Calculated properties

Formula; Space group; Case; Method; Result; expt.
SnGeTe₂; Pm, monoclinic; -; PBEsol; "density 6.450 g/cm³; mean distance to the nearest neighbour 2.916 Å; lattice constant a 7.577 Å; lattice constant b 4.289 Å; lattice constant c 10.61 Å; β of the conventional cell 90.50 °"; -
CsKSnF₆; P3m1, trigonal; -; PBEsol; "density 4.266 g/cm³; mean distance to the nearest neighbour 2.195 Å; lattice constant a 6.122 Å; lattice constant c 4.854 Å; mean distance from the K site to its 12 nearest neighbours 3.083 Å"; -
HfZrN₂; C2/m, monoclinic; R-3m-ordered; r²SCAN; "density 10.48 g/cm³; mean distance to the nearest neighbour 2.254 Å"; -
Fe2PdPt3Ni2; Pmmm; -; PBEsol; "density 14.56 g/cm³; mean distance to the nearest neighbour 2.625 Å; lattice constant a 3.804 Å; lattice constant b 3.809 Å; lattice constant c 7.245 Å; mean distance from the Pd site to its 12 nearest neighbours 2.648 Å"; -
CaCoF₄; Cmmm, orthorhombic; -; PBEsol; "density 3.592 g/cm³; mean distance to the nearest neighbour 2.060 Å; lattice constant a 6.867 Å; lattice constant b 6.989 Å; lattice constant c 3.371 Å; mean distance from the Ca site to its 6 nearest neighbours 2.232 Å"; -
Mg2GeO4; Fd-3m; -1% biaxial strain in the (110) plane; PBEsol; "density 4.425 g/cm³; mean distance to the nearest neighbour 1.859 Å; shortest distance from O to its first shell of neighbours 1.782 Å; longest distance from O to its first shell of neighbours 1.786 Å; strain normal to the (110) plane 0.658 %"; unstrained Mg2GeO4 (spinel, Fd-3m): density = 4.38 g/cm³
NiCuHg2; P4/mmm; -; PBE; "density 13.41 g/cm³; mean distance to the nearest neighbour 2.752 Å; lattice constant a 3.110 Å; lattice constant c 6.700 Å; mean distance from the Ni site to its 14 nearest neighbours 2.933 Å"; -
HfTiRu₂O₈; P2/m, monoclinic; -; PBEsol; "density 7.043 g/cm³; mean distance to the nearest neighbour 1.975 Å; lattice constant a 4.608 Å; lattice constant b 3.090 Å; lattice constant c 9.214 Å; β of the conventional cell 90.08 °"; -
FeCuZn₄; P6/mmm, hexagonal; -; PBE; "density 7.771 g/cm³; mean distance to the nearest neighbour 2.505 Å; lattice constant a 4.201 Å; lattice constant c 5.326 Å; mean distance from the Fe site to its 14 nearest neighbours 2.742 Å"; -
GaBAsSb; R3m; -; LDA; "density 6.062 g/cm³; mean distance to the nearest neighbour 2.237 Å; lattice constant a 3.279 Å; lattice constant c 24.46 Å; mean distance from the B site to its 4 nearest neighbours 2.083 Å"; -
TaMo₂; Fmmm, orthorhombic; -; PBE; "density 12.49 g/cm³; mean distance to the nearest neighbour 2.727 Å; lattice constant a 3.204 Å; lattice constant b 4.596 Å; lattice constant c 13.46 Å; mean distance from the Ta site to its 8 nearest neighbours 2.794 Å"; -
Hf₄Se₃S₅; Cm, monoclinic; ordered Cm structure with 50% unlike-atom pairs; PBE+D3(BJ); "density 6.781 g/cm³; mean distance to the nearest neighbour 2.567 Å; lattice constant a 12.63 Å; lattice constant b 7.294 Å; lattice constant c 5.909 Å; β of the conventional cell 90.40 °"; -
CoPd; P-3m1, trigonal; -; PBE; "density 10.31 g/cm³; mean distance to the nearest neighbour 2.527 Å; lattice constant a 2.686 Å; lattice constant c 8.529 Å; mean distance from the Pd site to its 12 nearest neighbours 2.718 Å"; -
Sn₂SeTe; R-3m, rhombohedral; -; PBE; "density 6.132 g/cm³; mean distance to the nearest neighbour 3.077 Å; lattice constant a 4.401 Å; lattice constant c 21.50 Å; mean distance from the Sn site to its 6 nearest neighbours 3.111 Å"; -
InAlN₂; R3m, rhombohedral; -; PBE; "density 5.322 g/cm³; mean distance to the nearest neighbour 1.965 Å; lattice constant a 3.330 Å; lattice constant c 16.55 Å; mean distance from the Al site to its first shell of neighbours 1.870 Å"; -
NbAlC₂; P4/mmm, tetragonal; -; PBEsol; "density 5.749 g/cm³; mean distance to the nearest neighbour 2.179 Å; lattice constant a 3.081 Å; lattice constant c 4.379 Å; mean distance from the Nb site to its 6 nearest neighbours 2.182 Å"; -
FePtCo6; Cmcm; -; PBEsol; "density 11.24 g/cm³; mean distance to the nearest neighbour 2.465 Å; lattice constant a 7.111 Å; lattice constant b 10.02 Å; lattice constant c 5.014 Å; mean distance from the Co site to its 12 nearest neighbours 2.509 Å"; -
NbAl2; P6/mmm; -; PBEsol; "density 5.071 g/cm³; mean distance to the nearest neighbour 2.647 Å; lattice constant a 4.453 Å; lattice constant c 2.801 Å; mean distance from the Al site to its 3 nearest neighbours 2.571 Å"; -
BaBSiH; P3m1; -; PBEsol; "density 4.716 g/cm³; mean distance to the nearest neighbour 1.792 Å; lattice constant a 3.760 Å; lattice constant c 5.097 Å; mean distance from the B site to its first shell of neighbours 1.273 Å"; -
WSeTe; P-3m1, trigonal; -; rVV10; "density 9.034 g/cm³; mean distance to the nearest neighbour 2.646 Å; lattice constant a 3.473 Å; lattice constant c 13.74 Å; mean distance from the W site to its 6 nearest neighbours 2.673 Å"; -
Bi₂IrCoO₆; P4mm, tetragonal; -; PBE; "density 9.585 g/cm³; mean distance to the nearest neighbour 2.059 Å; lattice constant a 3.906 Å; lattice constant c 8.687 Å; mean distance from the Co site to its 6 nearest neighbours 2.105 Å"; -
CoFe; R-3m, rhombohedral; -; PBEsol; "density 8.924 g/cm³; mean distance to the nearest neighbour 2.471 Å; lattice constant a 2.472 Å; lattice constant c 12.10 Å; shortest distance from Co to another atom 2.471 Å"; CoFe (phase not stated): density = 8.3 g/cm³ (Permendur, nominal 50% Co)
SrBaTi2O6; P4/mmm; -; PBE; "density 5.474 g/cm³; mean distance to the nearest neighbour 2.154 Å; lattice constant a 5.636 Å; lattice constant c 3.979 Å; mean distance from the Ba site to its 4 nearest neighbours 2.818 Å"; -
alpha-cesium tin iodide; -; +1.6% uniaxial strain parallel to [001]; r²SCAN; "density 4.263 g/cm³; mean distance to the nearest neighbour 3.385 Å; shortest distance from I to its first shell of neighbours 3.116 Å; longest distance from I to its first shell of neighbours 3.171 Å; mean transverse strain -0.175 %"; -
Cu3Au-type MnPt₃; -; -; PBE; "density 17.58 g/cm³; mean distance to the nearest neighbour 2.776 Å; lattice constant a 3.925 Å; mean distance from the Pt site to its 12 nearest neighbours 2.776 Å"; a = 3.9 Å (cP4)
Sn2STe; Pm; -; PBEsol; "density 5.654 g/cm³; mean distance to the nearest neighbour 2.770 Å; lattice constant a 4.436 Å; lattice constant b 4.246 Å; lattice constant c 6.221 Å; β of the conventional cell 95.61 °"; -
BaCd; Pm-3m, cubic; -; PBE; "density 5.340 g/cm³; mean distance to the nearest neighbour 3.695 Å; lattice constant a 4.267 Å; mean distance from the Ba site to its 8 nearest neighbours 3.695 Å"; a = 4.215 Å (bcc)
Ca2TiNbO6; P4/mmm; -; PBE; "density 4.248 g/cm³; mean distance to the nearest neighbour 2.111 Å; lattice constant a 3.955 Å; lattice constant c 7.920 Å; mean distance from the Ca site to its 12 nearest neighbours 2.802 Å"; -
cobalt(II) telluride; P6₃/mmc, hexagonal; -; r²SCAN; "density 9.004 g/cm³; mean distance to the nearest neighbour 2.597 Å; lattice constant a 3.863 Å; lattice constant c 5.324 Å; mean distance from the Co site to its 8 nearest neighbours 2.613 Å"; density = 8.77 g/cm³ (B8), a = 3.89, c = 5.36 Å (NiAs type)
TiSiC₂; P6₃mc, hexagonal; -; PBEsol; "density 3.572 g/cm³; mean distance to the nearest neighbour 1.931 Å; lattice constant a 3.174 Å; lattice constant c 10.65 Å; mean distance from the Ti site to its 4 nearest neighbours 2.012 Å"; -
RuNi₃Sn₄; R3, rhombohedral; -; PBE; "density 9.351 g/cm³; mean distance to the nearest neighbour 2.657 Å; lattice constant a 7.224 Å; lattice constant c 8.865 Å; mean distance from the Ru site to its 13 nearest neighbours 2.937 Å"; -
TaMoGe₂Si₂; Cm, monoclinic; -; PBEsol; "density 9.061 g/cm³; mean distance to the nearest neighbour 2.644 Å; lattice constant a 8.780 Å; lattice constant b 3.269 Å; lattice constant c 6.583 Å; β of the conventional cell 111.9 °"; -